Simulation summary

We ran r²SCAN on the monoclinic Ag₄La₃Si₂ (401̄) surface (#12) (Ag termination above AgSi) and found that its half the trace of the surface stress tensor (tensile positive) is 0.7 N/m.